Calculated properties

According to HSE06, ErSiO [R-3m] has a formation enthalpy of -2.31 eV/atom.

At the r2SCAN level, NbW₃Mo₂ [Imma, No. 74] shows a formation enthalpy of -0.06 eV/atom.

According to r2SCAN, CoBe₄ [I4/m, No. 87] has a formation enthalpy of -0.15 eV/atom.

At the r2SCAN level, CuAl₃As₂Se₂ [P-4m2, No. 115] shows a formation enthalpy of -0.68 eV/atom.

At the r²SCAN+rVV10 level, β-NaGaO₂ shows a formation enthalpy of -2.09 eV/atom.

At the r2SCAN level, SrAuO₂ [C2/m, No. 12] shows a formation enthalpy of -1.69 eV/atom.

At the r2SCAN level, VMo [Cmmm, No. 65] shows a formation enthalpy of -0.10 eV/atom.

At the r²SCAN+rVV10 level, TaNbB [Cmcm, No. 63] shows a formation enthalpy of -0.58 eV/atom.

According to r²SCAN+rVV10, AgBr₂ [P-1, No. 2] has a formation enthalpy of -0.28 eV/atom.

According to r2SCAN, Ba₂CrNbO₆ [R-3m, No. 166] has a formation enthalpy of -3.01 eV/atom.

According to rev-vdW-DF2, Nb₂C [P-3m1, No. 164] has a formation enthalpy of -0.53 eV/atom. Experiment gives Nb2C (phase not stated) a formation enthalpy of -185.8 kJ/mol (298 K).

According to r2SCAN, UH₈C₆O₆ [P-1, No. 2] has a formation enthalpy of -1.01 eV/atom.

According to r2SCAN, NaCuZrSe3 [Pnma] has a formation enthalpy of -1.25 eV/atom.

According to r2SCAN, 2H-SiC [P6₃mc, No. 186] has a formation enthalpy of -0.29 eV/atom. In experiments on SiC (phase not stated), the formation enthalpy is -65.3 kJ/mol (298 K, marked uncertain).

At the r2SCAN level, Ca₆Sn₂NF [Fm-3m, No. 225] shows a formation enthalpy of -1.44 eV/atom.

According to r²SCAN+rVV10, scheelite-type CaZnF₄ has a formation enthalpy of -3.44 eV/atom.

At the HSE06 level, TlAs3O8 [C2/c] shows a formation enthalpy of -1.16 eV/atom.

According to r²SCAN+rVV10, monoclinic InNbO₄ has a formation enthalpy of -2.56 eV/atom.

According to r2SCAN, T′-La₂CuO₄ has a formation enthalpy of -2.84 eV/atom.

According to r2SCAN, Sr₂PtAs₂ [Immm, No. 71] has a formation enthalpy of -1.18 eV/atom.

At the r²SCAN+U level, Ni₁₅Ti₄O₂₄ [P-3m1, No. 164] shows a formation enthalpy of -1.79 eV/atom.

At the HSE06 level, Ga₄SbP₃ [P-43m, No. 215] shows a formation enthalpy of -0.39 eV/atom.

At the PBEsol level, BaAg₂As₂ [I4/mmm, No. 139] shows a formation enthalpy of -0.51 eV/atom.

At the r²SCAN+rVV10 level, Al4Te3S [P63mc] shows a formation enthalpy of -0.52 eV/atom.